Calculated properties

BeGaPTe (space group R3m)
functional: r²SCAN+rVV10
shear modulus: 49 GPa
modulus of elasticity: 119 GPa

MgNiIr$_4$Zn$_2$ (space group Pmn2$_1$), (010) surface, slab: large
functional: DFT-r2SCAN
H$_2$O adsorption energy (r2SCAN): -0.38 eV
NH$_3$ adsorption energy (r2SCAN): -1.02 eV
H$_2$O adsorption energy minus NH$_3$ adsorption energy with the r2SCAN meta-GGA functional: 0.64 eV

GeSi$_{11}$C$_{12}$ (space group P31m), (10$\bar{1}$0) surface, against: water
functional: HSE06, as a correction to r²SCAN+rVV10
HSE06 ionisation potential (IP): 6.21 eV
electron affinity (EA) from the HSE06 hybrid functional: 3.06 eV

ordered Zr$_{0.5}$Ti$_{0.5}$C (space group R$\bar{3}$m)
functional: DFT (LDA)
ρ$_{calc}$: 6.10 g cm⁻³
formation energy ΔE$_{cp}$ relative to the most competing phases: 65 meV per atom
Fermi-level density of states: 0.15 per eV per atom

Sc$_3$MgB$_4$H (space group P3m1)
functional: DFT-r2SCAN
formation enthalpy: -0.68 eV per atom

CuSi$_2$P$_3$ (space group Cc), (101) surface
functional: DFT-r2SCAN
specific surface energy: 0.93 J m-2

ordered Cs$_{0.5}$Na$_{0.5}$Sn$_{0.25}$Si$_{2.75}$As$_{2.5}$P$_{0.5}$ (space group P1)
functional: DFT-HSE06
calculated minimum direct energy gap: 1.88 eV

ordered In$_{0.5}$Al$_{0.5}$N (space group Pmc2$_1$)
functional: DFT-r2SCAN
bulk modulus K: 172 GPa

CaIr2O6 (space group P-31m)
functional: DFT-r2SCAN
volume: 12.9 Å³/atom

W$_4$Ga$_2$C$_3$ (space group P6$_3$/mmc)
functional: DFT-r2SCAN
net magnetization: 0.00 μ_B/atom

Sr6MgCu22 (space group Fm-3m)
functional: DFT-r2SCAN
volume: 17.4 Å³/atom

ordered Nd$_2$Te$_{0.5}$Se$_{2.5}$ (space group P2$_1$/m)
functional: DFT-HSE06
remark: 4f levels left out
calculated band-gap energy: 0.64 eV

ordered K$_{1.25}$Li$_{0.75}$BaMgH$_6$ (space group R3m)
functional: DFT-r2SCAN
ρ$_{calc}$: 2.60 g cm⁻³
formation energy ΔE$_{cp}$ relative to the most competing phases: 65 meV per atom
cohesive energy per atom: 2.42 eV per atom

LaAu$_2$Cd$_8$In (space group I4$_1$/amd), slab: large
functional: RPBE
remark: relaxed again to a volume 8% larger than its try's
ΔE_H (RPBE): 0.12 eV

BC$_9$N$_2$ (space group Pm)
functional: r²SCAN+rVV10
volume: 9.0 Å³/atom

NaGdBr$_4$ (space group P2/c)
functional: DFT-r2SCAN
net magnetization: 0.00 μ_B/atom